First-principles data

Crystal & System & Functional & Remark & log10 of the rate in s⁻¹ at which a free site reacts over the barrier with the gas at 1 Torr, 150 °C & log10 of the rate in s⁻¹ at which a free site reacts over the barrier with the gas at 1 Torr, 250 °C & log10 of the rate in s⁻¹ at which a free site reacts over the barrier with the gas at 1 Torr, 350 °C & log10 k (k in s⁻¹) at 150 °C, starting from the adsorbed state & log10 k (k in s⁻¹) at 250 °C, starting from the adsorbed state & log10 k (k in s⁻¹) at 350 °C, starting from the adsorbed state \\
\hline
a-SiO$_2$ with 1.4 free OH/nm² & ligand transfer O* + SOBr2 → O-SOBr* + Br*, which hands Br to a top Si atom (originally bonded to 4 O), surface unit cell of 1.45 nm² & transition-state theory on HSE06-D3(BJ)//r²SCAN+rVV10 & not checked against measurements; a lower path may exist; one patch of a glass that a learned potential made; the barrier may be largely the molecule's release from another site; the site is in a strained three-membered ring; the surface is metastable, as it has a lower form & -13.0 & -10.5 & -8.9 & -9.6 & -5.3 & -2.3 \\